Calculated properties

a single Ru adatom on a single pseudomorphic layer of Zn on Cu(100) was studied in r2SCAN+rVV10 (remark: a lower site may have been missed; the adatom is metastable, as it's lower once it enters or rearranges the surface; the adatom is partly embedded, or the surface buckles under it; functionals disagree on its spin; the added element's arrangement is assumed), where its energy change on exchange with a surface atom equals -1.439 eV.
nitrogen in-diffusion at Ir(111) (1.7 N atoms/nm², from its most stable site up to 2.15 Å deep to that 2.15 to 4.3 Å deep) was studied in r2SCAN+rVV10 on rescaled rev-vdW-DF2 geometries (remark: not checked against measurements; not the effective barrier, as the route passes a lower minimum that would trap the atom), where its ETS − EIS without zero-point energy equals 3.65 eV.
CCCHC(C)O adsorbed on Rh(100) was studied in r2SCAN+rVV10//rev-vdW-DF2 (remark: the same calculation in rev-vdW-DF2 missed its lab check), where its ΔEf (vs. CH4(g), H2O(g), H2(g)) equals 6.86 eV.
Within r2SCAN on HSE06 geometries, C on N's site next to C on N's site in wurtzite AlN (space group P63mc) (charge +3, spin 1/2, about Cs symmetry, nucleus: C with 1 C at 1.34 Å and 4 Al at 1.93 to 2.30 Å, part of the defect, 1.34 Å from the atom with the most spin) (remark: in a test radical the isotropic part was over 25% off the all-electron value) is found to have an isotropic ¹³C hyperfine coupling constant of 19.8 MHz and a b(¹³C) (where A∥ = a + 2b) of 29.0 MHz.